First-principles data

Compound & Space group & System & experimental value & Theory & Remark & Result \\
\hline
(1 1 0) MgYPd2 surface & P4/mmm & 7.1 Å thick film & - & r2SCAN & - & surface energy 1.1 J/m² \\
Rb2WClBr5 & I4mm & - & - & PBEsol & - & bulk modulus 14 GPa \\
SrNiGa3 & I4mm & Si substituting for Ga (6-fold site), 16.7% Si & - & PBEsol & - & density of states within about 0.4 eV of the Fermi level 0.464 states/eV per atom \\
In6GaSb7 & P1 & neutral Sb antisite on the In site (Sb(In)) (site 6 of 6), 28-atom cell, μ_i = μ_i(pure element) & - & HSE06 & doubtful: it includes the strain energy of another functional's geometry & defect formation energy 1.9 eV \\
(1 0 0) MgH2OCl2 surface & Pnma & 4.4 Å thick film & - & BLYP & - & electron affinity 1.7 eV \\
(0 1 0) CdSiN2 surface & Pna21 & 10.0 Å thick film & - & HISS & doubtful: it includes the strain energy of another functional's geometry & surface energy 2.0 J/m² \\
ordered FeGa4Al0.5In0.5 & I4/m & - & - & PBEsol+DMFT & - & largest lasting moment of a d shell in the paramagnet 0.783 μB; largest instantaneous moment of a d shell 1.845 μB; mass enhancement of the quasiparticles 1.646 \\
fcc platinum & - & Mg substitutional (Mg(Pt)), on 1 of 27 sublattice sites & - & r2SCAN & - & lattice constant a 3.938 Å; mean distance from the doped site to its 12 nearest neighbours 2.756 Å; change in volume per atom -0.176 % \\
Li5AlS4 & P21/m & substitutional Ge impurity at the Al site (Ge(Al)), on 1 of 4 sublattice sites & - & HSE06 & doubtful: it includes the strain energy of another functional's geometry & substitution energy 3.6 eV \\
(11-20) MgIn6Sn2 surface & P-3m1 & 7.8 Å thick film & - & r2SCAN & doubtful & density of states within about 0.2 eV of the Fermi level 0.323 states/eV per atom \\
(0001) Mg3YSc3 surface & P63/m & 5.2 Å thick film & - & r2SCAN+D3(BJ)-ATM & - & surface energy 1.2 J/m² \\
(1 0 0) ScAuAg surface & P4/nmm & 5.3 Å thick film & - & HSE06 & - & calculated band gap 0.0 eV \\
Sn4Si3Ge5 & Cm & - & - & r2SCAN & - & density of states within about 0.4 eV of the Fermi level 0.079 states/eV per atom \\
CoCuIn2 & P6/mmm & neutral Cu antisite on the In site (Cu(In)) (next to 6 Co), periodic cell with 36 atoms & - & LDA & - & density of states within about 0.4 eV of the Fermi level 0.730 states/eV per atom; spin polarisation near the Fermi level -49.12 %; largest spin moment on one atom 1.300 μB \\
MgW4Ir5 & P4/mmm & - & - & PBEsol & without LO-TO splitting & top optical phonon 304 cm⁻¹ \\
discandium trisulfide & P-3m1 & - & Sc2S3 (Fddd): formation enthalpy -1171.5 kJ/mol (298 K) & MACE-MPA-0+D3(BJ) (machine-learned potential) & - & energy of formation -2.0 eV per atom \\
Mo3Ni2N & P4132 & - & - & vdW-DF3-opt2 & - & density of states within about 0.4 eV of the Fermi level 0.637 states/eV per atom \\
Na4H4Cl5F3 & Cm & - & - & PBEsol & doubtful & hole mass (harmonic mean over directions) 2.097 m_e \\
Zr2RhNi6 & C2/m & - & - & r2SCAN & - & density of states within about 0.2 eV of the Fermi level 0.929 states/eV per atom \\
NbAu2 & Cmcm & - & - & r2SCAN+SOC & - & density of states within about 0.2 eV of the Fermi level 0.495 states/eV per atom \\
MoVSe4 & Pm & two-dimensional crystal, layer count 1 & - & r2SCAN+D3(BJ) & - & work function 5.5 eV \\
stannite-type copper zinc tin selenide & - & substitutional Bi impurity at the Cu site (Bi(Cu)), on 1 of 10 sublattice sites & - & N12 & doubtful & substitution energy 1.6 eV \\
Ti3V2Mo & Cmmm & - & - & SCAN+rVV10 & not the ground state; doubtful & density of states within about 0.4 eV of the Fermi level 1.473 states/eV per atom \\
B2 VRu & Pm-3m & Lu substituting for V, 25% Lu & - & MS0 & doubtful & spin polarisation near the Fermi level 54.83 %; net spin moment of the cell 1.858 μB; largest spin moment on one atom 0.852 μB \\